Computed values

[TASK on r2SCAN geometries] Ge (Fd-3m) with B on 0.463% of the Ge sites (2.0×10²⁰ cm⁻³), periodic array of neutral dopants, at the undoped r2SCAN lattice, no spin-orbit coupling, conduction band edge taken at L (remark: not checked against measurements): dopant scattering potential for holes (rms matrix element times cell volume, between states 0.37 Å⁻¹ apart and 0.16 eV from the band edge) = 46 eV Å³
[TASK on r2SCAN geometries] C-doped InP (F-43m, 6.1×10²⁰ cm⁻³, 3.12% of P sites substituted), non-SOC calculation, ordered array of charge-neutral dopants, undoped r2SCAN+rVV10 cell parameters (remark: not checked against measurements): dopant scattering potential for holes (rms matrix element times cell volume, between states 0.53 Å⁻¹ apart and 0.23 eV from the band edge) = 34 eV Å³
[TASK on r2SCAN geometries] InP (F-43m) with Mg on 1.56% of the In sites (3.1×10²⁰ cm⁻³), periodic array of neutral dopants, at the undoped r2SCAN+rVV10 lattice, no spin-orbit coupling (remark: not checked against measurements): dopant scattering potential for holes (rms matrix element times cell volume, between states 0.46 Å⁻¹ apart and 0.16 eV from the band edge) = 22 eV Å³
[LAK on r2SCAN geometries] InP (F-43m) with C on 1.56% of the P sites (3.1×10²⁰ cm⁻³), periodic array of neutral dopants, at the undoped r2SCAN+rVV10 lattice, no spin-orbit coupling (remark: not checked against measurements): dopant scattering potential for holes (rms matrix element times cell volume, between states 0.46 Å⁻¹ apart and 0.16 eV from the band edge) = 25 eV Å³